{"compound": "rhombohedral MgNi4O8", "space_group": "R3m", "system": "double counting: following, bands: r2scan, kelvin: 600, wavelength: 633", "method": "r2SCAN+DMFT at 600 K with no U on the anions, paramagnetic, from the conductivity under 0.5 eV", "remark": "as a metal, which may be false", "plasma energy of the conductivity under 0.5 eV by DMFT [eV]": 1.51}
{"compound": "tetragonal Sr4Mo3O10", "space_group": "I4/mmm", "method": "HSE06", "calculated band gap [eV]": 0.00}